Calculated properties

With r2SCAN shifted to the HSE06 gap, we obtain for wurtzite MgO (space group P63mc) a photon energy at which the direct absorption coefficient reaches 1 μm⁻¹ of 5.20 eV, a calculated absorption threshold measured from the band-gap energy of 0.04 eV, a photon energy at which the direct absorption coefficient reaches 10 μm⁻¹ of 5.84 eV, an α_dir(589 nm) of 0.00 per μm and an ideal solar cell efficiency for a 0.5 μm thick absorber with direct absorption only of 0.0 %.